Compound, Symmetry, Case, Functional, Remark, Result
"SiO₂ (amorphous, dried, strained and exposed Si, free OH: 1.4/nm²)", -, "N atom (in C2H6N; bonded to 2 C, and to Si of the surface) of reacted ZrCp(NMe2)3 (split into C9H17N2Zr (on O) and C2H6N (on Si)), surface coverage 0.69 nm⁻²", HSE06 ΔSCF on r2SCAN+rVV10 geometries, "not checked against measurements; one small patch, and a learned potential made the glass; the surface is metastable, as it has a lower form; other products may be lower", ΔE_B(N 1s) vs. gas-phase CpZr[N(CH3)2]3 (N bonded to 2 C and Zr) 1.33 eV
"F-substituted beta-Ga₂O₃ (C2/m, O-site fraction 1.11%, dopant concentration 6.3×10²⁰ cm⁻³)", -, "neutral dopants periodically arranged on C_s sites adjoining 3 Ga (including 1 tetrahedral), undoped lattice constants from r2SCAN, SOC omitted", r²SCAN, "not checked against measurements; another form is close in energy, and other methods may prefer it", cell volume times rms matrix element of the dopant potential between conduction states separated by 0.56 Å⁻¹ and lying 0.92 eV from the band edge 54 eV Å³
amorphous In-Ga-Zn oxide (In:Ga:Zn = 2:1:2), -, "Ga atom (bonded to 4 O; 3.68 Å from the defect) at an O vacancy (charge +2; the missing O was bonded to 3 In; nearest metals In at 2.5 Å, In at 2.5 Å, In at 2.5 Å, In at 3.3 Å and Zn at 3.4 Å)", LAK on r2SCAN geometries, such values missed their lab check; a learned potential made the glass; includes a lasting rearrangement of the glass, NQCC C_Q for Ga-71 -17.5 MHz
amorphous Si₃N₄ with 4.3×10¹⁴ cm⁻² NH₂ and 4.3×10¹⁴ cm⁻² NH, -, "bis(tert-butylimido)bis(dimethylamido)molybdenum adsorbed on a full inhibitor layer of acetylacetone (enol) (bound by Hacac + NH2* → C5H7O2* + NH3; 3.4 per nm²), less one molecule per cell,, cell footprint 1.16 nm²", transition-state theory on rev-vdW-DF2//r2SCAN+rVV10, not checked against measurements; crowded by its periodic images; one patch of a glass that a learned potential made; the slab has a lower form; with estimated vibrations, "log10[k_des,mol (s⁻¹)] at 150 °C 11.7"
amorphous InGaZnO4, -, "O atom (bonded to 3 In; to 3 In and 1 Zn without the defect; 3.64 Å from the defect) at an O vacancy (charge +2; the missing O was bonded to 2 In and 1 Zn; nearest metals In at 2.0 Å, In at 2.1 Å, Zn at 2.8 Å, Zn at 3.5 Å and Ga at 3.6 Å)", LAK on r2SCAN geometries, such values missed their lab check; a learned potential made the glass; includes a lasting rearrangement of the glass, ¹⁷O NMR quadrupolar coupling parameter C_Q 1.98 MHz
entrance-channel complex of the gas-phase CuI + Si₂H₆ → Cu(SiH₃) + SiH₃I silylation, -, total electron spin 0, PW6B95-D3(BJ)//ωB97X-D3(BJ), not checked against measurements, relative enthalpy ΔH at 298 K (isolated reactants taken as zero) -93.2 kJ mol⁻¹
Mo3Si, Pm-3n, off-center C on Mo's site, r²SCAN, -, "ΔV_rel, 216-site supercell -5.4 Å3; distance from the point-defect atom to the closest silicon atom 2.01 angstrom; Δr(C), displacement of the defect atom from the site centre 0.98 angstrom; Bader charge of the C defect atom -1.56 e"
Ru(0001) with one hcp-bound O atom per four top-layer Ru atoms (2×2 periodicity), -, "C atom (in CH3Ga; bonded to 3 H and Ga) of reacted GaMe3 (split into CH3Ga (on Ru) and 2 × CH3 (on Ru)), surface coverage 0.99 nm⁻²", r2SCAN+rVV10, other products may be lower, interatomic distance between bonded C and H atoms 1.09 angstrom; interatomic distance between bonded C and Ga atoms 1.94 angstrom; vertical distance above the highest heavy atom of the adsorbate-free surface 2.8 angstrom
H⁻ formation via the gas-phase ion-pair process HfH + e → H⁻ + Hf⁺ + e, -, -, r2SCAN-D4//ωB97X-D3(BJ), "not checked against measurements; includes a large, rough spin-orbit shift; an atom's spin-orbit lowering may be too small", 0 K thermochemical threshold energy 8.67 eV
Rh, Fm-3m, "B step (close-packed, with a triangular microfacet) on the (111) surface, unreconstructed, one layer high, from the vicinal (331) surface with terraces 5.4 Å wide, for the Rh atom with 11 neighbours within 3.20 Å", GGA-PBEsol, -, displacement Δz from the ideal bulk site along the outward normal of the vicinal surface 0.04 angstrom; average relative bond-length change Δd/d_bulk -0.3 %; occupied d-band center relative to the Fermi level -2.95 eV
otherwise clean Si₀.₅Ge₀.₅(001)-(2×1) strained to the Si lattice constant (−2.0%), -, "reaction H* + H* → H2(g) (recombinative desorption) at the two atoms of one dimer (Si-H and Si-H), cell cross-section 2.36 nm² parallel to the surface", rev-vdW-DF2//r2SCAN+rVV10, r2SCAN+rVV10 missed its lab check on barriers; one random arrangement of the alloy, reaction barrier 2.29 eV; reverse activation energy from the adsorbed products 0.67 eV
wurtzite gallium nitride, -, "Ni substitutional on Ga, charge -1, spin 1, about C1 symmetry, nucleus: Ga with 4 N at 1.90 to 1.96 Å, 3.15 Å from the atom with the most spin", r2SCAN on HSE06 geometries, -, e²qQ/h for ⁶⁹Ga -11.6 MHz; net spin within the atom's Voronoi cell 0.004 electrons
"single Ir atom on free-standing graphene with a V_C monovacancy, 6% biaxial tensile strain", -, in its adsorbed configuration, r2SCAN+rVV10, this method missed its lab check, absolute out-of-plane displacement from the sheet mid-plane 0.84 angstrom
rhombohedral aluminum fluoride, -, Ta in an interstitial position, HSE, "a lower state may be missing; spin-orbit coupling matters here, and is left out; less sure for a partly filled d or f shell; a charge may not be stable; the host's gap may be too narrow; this method missed its lab check", (0/−) charge transition level above the VBM 9.13 eV; (0/−) charge transition level below the CBM 1.40 eV; (−/2−) charge transition level above the VBM 9.25 eV; (−/2−) charge transition level below the CBM 1.28 eV
silicon (100) surface in the 2×1 reconstruction with one hydrogen atom bonded to each dimer atom, -, "C atom (in C10H10Ni; bonded to H, 2 C and Ni; one of 8 alike) of reacted NiCp2 (inserted into a surface Si-Si bond), surface coverage 0.85 nm⁻²", r2SCAN+rVV10, other products may be lower, interatomic distance between bonded C and H atoms 1.08 angstrom; length of the shortest carbon–carbon bond 1.42 angstrom; longest C–C bond length 1.44 angstrom; interatomic distance between bonded C and Ni atoms 2.07 angstrom; vertical distance above the highest heavy atom of the adsorbate-free surface 5.6 angstrom
the bcc W(110) / 3 atomic planes of Ta-terminated rock-salt TaN(111) / bcc W(110) junction, -, "listed from the bottom up, matched at 6:5:6 surface cells, strained by up to 1.3%, each crystal's close-packed rows turned from the last one's by 19° then 19°", r²SCAN, an idealized interface, d_int (TaN to upper W) 2.41 angstrom; minimum N-W distance at the interface between the TaN and the upper W 3.68 angstrom; minimum Ta-W distance at the interface between the TaN and the upper W 2.64 angstrom
aminated m-HfO₂(001) with 3.8 bridging NH₂/nm² and 3.8 bridging OH/nm², -, surface Hf atom (bonded to 6 O and N; 1.6 Å below the surface's top heavy atom; one of 4 alike), PBEsol ΔSCF on r2SCAN+rVV10 geometries, "its lab check passed, but had no case like this; the surface is metastable, as it has a lower form; its calibration, in a metal, may not carry over; less sure for a transition metal in a compound", "Hf 4f7/2 core ionization energy (vacuum-level reference, calibrated using one measured peak) 20.43 eV"
"Ge(111), with one Cl on each top Ge atom", -, "etch step (*Ge)GeCl3 → *GeCl + GeCl2(g) (GeCl2 leaving; once the site has reacted with 2 HCl), 1.25 nm² cell", r2SCAN+rVV10, this method missed its lab check on barriers; includes the strain of a crowded layer; its electronic state is in doubt, "activation energy E_a 0.40 eV; reverse activation energy from the adsorbed products 0.71 eV; max_(i<j) (E_j − E_i) along the reaction path, including desorption 0.40 eV"
homogeneous gas-phase protolytic reaction between GeH₄ and N₂H₄ producing GeH₃NHNH₂ and H₂, -, -, ωB97X-D3(BJ), -, "r_Ge–N (new bond in product 1) 1.84 angstrom; Mayer bond order of the first product's new germanium–nitrogen bond 1.03; Hirshfeld charge of Ge in the first product 0.33 e; distance between the two newly bonded H atoms in the second product 0.76 angstrom; Mayer BO (new H-H bond, product 2) 1.00"
α-In₂Se₃ monolayer, -, "in a form with sixfold metals and the middle anion centred (AbCaB), on its own relaxed lattice", r2SCAN+rVV10, not checked against measurements, ΔE_tot w.r.t. the polar polymorph 50.85 meV per 5-atom cell
cubic cobalt disilicide, Fm-3m, "isolated 0.71 nm thick (100) slab, 5 atomic layers thick, Si-terminated top and bottom, top side covered with 7.1 ordered O adatoms per nm²", r²SCAN, -, "optimized spacing between layers 1 and 2, counted from the top surface 1.256 angstrom; optimized spacing between layers 2 and 3, counted from the top surface 1.393 angstrom; optimized spacing between layers 3 and 4, counted from the top surface 1.297 angstrom"
"freestanding corundum-type Al₂O₃ (α phase, R-3c) nanosheet with (01-12) faces and a thickness of 14 cation layers", -, "pristine surface, indexed using lattice parameters 4.8, 4.8 and 13.0 Å", r2SCAN+rVV10, not checked against measurements, "interlayer spacing between cation layers 7 and 8 (numbered from the surface, averaged over both faces) 1.414 angstrom"
clean w-ZnO(10-10), -, "ligand transfer O* + CF4 → O-CF3* + F*, which hands F to a top Zn atom (originally bonded to 3 O), simulation cell with a 1.34 nm² cross-section parallel to the surface", ωB97M-V//r2SCAN+rVV10, not checked against measurements, E_ads before reaction (negative = bound) -0.31 eV; E(product) − E(separated reactants) -1.78 eV
gas-phase reaction BMe2(nPr) → BHMe2 + propene, -, -, ωB97M-V, -, "magnitude of the imaginary vibrational frequency at the first-order saddle point 311 cm-1; transition-state C-H bond length (bond being broken) 1.819 angstrom; transition-state B-C bond length (bond being broken) 1.818 angstrom; d_TS(B-H), forming bond 1.235 angstrom"
rutile TiO₂ with 2 Ti replaced by Al and 1 oxygen vacancy in a supercell of 16 formula units, -, "coherent (001) epitaxy on RuO₂, most stable of the configurations tested, Cm", GGA-PBEsol, not checked against measurements; the rutile cell can't hold a distortion that may lower it, "lowest optical phonon frequency ω(Γ) for the 47-atom cell with no LO-TO correction 20 cm-1; highest Γ-point optical phonon frequency (47-atom cell, without LO-TO splitting) 904 cm-1"
fluorinated m-ZrO₂(-111) slab with F coverage of 18.0 nm⁻², -, "recoil ejection of O from the surface, O recoil perpendicular to and away from the surface, site 1.89 Å below the outermost atom, 3 O–Zr surface bonds, cell area 1.33 nm², 0 K", r2SCAN molecular dynamics, not checked against measurements, threshold recoil energy 10.8 eV; threshold recoil energy divided by the unrelaxed removal energy 1.14
tetragonal barium titanate, P4mm, "La substitutional on Ti, best-case growth conditions for incorporation, μ_La = -7.53 eV and μ_Ti = -8.88 eV with the elemental standard states as zero", r2SCAN with HSE06 band edges, the perfect host is probably unstable at 0 K; not checked against measurements, formation energy in the +1 charge state with the Fermi level at the valence band maximum 3.70 eV; formation energy in the -1 charge state with the Fermi level at the valence band maximum 3.15 eV; defect formation energy with E_F halfway between the VBM and CBM 1.49 eV
gas-phase reaction Si(nPr)Cl3 + H2O → Si(nPr)Cl2(OH) + HCl, -, -, ωB97M-V//PBE0-D3(BJ), -, "molar enthalpy of reaction, Δ_rH_m, at 298 K -15.7 kJ mol⁻¹; reaction Gibbs energy, Δ_rG, at T = 298 K and p = 1 bar -15 kJ mol⁻¹; reaction Gibbs energy, Δ_rG, at T = 500 K and p = 1 bar -14 kJ mol⁻¹; reaction Gibbs energy, Δ_rG, at T = 700 K and p = 1 bar -14 kJ mol⁻¹"
transition state of the gas-phase reaction Ru(C2H5)Cp(CO) + SiH(OSiH3)3 → RuH(Si(OSiH3)3)(C2H5)Cp(CO), -, singlet path; second reactant: a molecular model of a hydride; surface modeled: silica, ωB97X-D3(BJ), -, modulus of the imaginary frequency ω‡ 181 cm-1; sum of Hirshfeld charges on the atoms of the first reactant 0.06 e
reaction Ir(acac)(CO)2* + O* → Ir(acac)(CO)* + CO2* on Ir(211), -, acac: acetylacetonate, RPBE//rev-vdW-DF2, this method puts whole depositions too far uphill, ΔE_rxn (species adsorbed separately) 0.54 eV
interstitial H at the interfaces of Si₃N₄ on both polar surfaces of Al₀.₂₅Ga₀.₇₅N, -, "3.6 Å into the Al0.25Ga0.75N from interface 1, the metal face, (0001), of Al0.25Ga0.75N against Si3N4, bonded to 1 N at charge +1, bonded to 1 Al + 2 Ga at charge -1", HSE, "one site in one model; the H stays a proton, with its electrons on the stack's own atoms; its depth differs with its charge; this method missed its lab check", "Hubbard U of the defect level, U_eff, with q = 0 as the middle charge state -0.96 eV"
tetragonal WNi₄, I4/m, cell and coordinates from the r²SCAN meta-GGA, r2SCAN + Boltzmann transport with a constant relaxation time, this method missed its lab check on Hall coefficients for a constant mean free path, "295 K ordinary Hall coeff. (low field, B along a, − for electrons, + for holes) 3.59 ×10⁻¹⁰ m³/C; low-field ordinary Hall coefficient R_H at 295 K for B ∥ c 1.21 ×10⁻¹⁰ m³/C; direction-averaged ordinary low-field Hall coefficient R_H at 295 K (negative for electrons) 2.80 ×10⁻¹⁰ m³/C"